Task: estimate the r2SCAN result for fcc Cu symmetric tilt Σ5 (210)/[001] GB with Se solute (solute at the Cu site with the most free volume, 1 atom per 0.86 nm²) (remark: this method missed its lab check).
Answer: segregation energy ΔE_seg from a bulk Cu substitutional site (negative if bound) -0.64 eV

Q: What does r2SCAN give for interfacial Zr in the Cu(111)/N-TiN(111) coincidence interface (N-terminated TiN) (solute coverage 1 atom per 0.66 nm², 4:3 coincidence cell, 30° rotation, TiN strained -2.4% and -2.4%) (remark: not checked against measurements; an idealized interface, with no sites tried inside the TiN; the two sides sheared, so it depends on the coverage)?
A: The E_seg at the most favorable segregation site, relative to a substitutional site in bulk Cu (negative if bound) is -2.65 eV.

Task: estimate the r2SCAN result for P at the coincidence heterointerface formed by Ta-terminated trigonal Ta2N(0001) and Cu(111) (substitutional solute on the Cu sublattice at 3.3 Å from the interfacial plane, 0.72 nm² per solute, 13:9 supercell matching, rotation 13.9°, in-plane strain in Ta2N of -1.2% and -1.2%) (remark: not checked against measurements; an idealized interface, with no sites tried inside the Ta2N).
Answer: segregation energy ΔE_seg from a bulk Cu substitutional site (negative if bound) -0.20 eV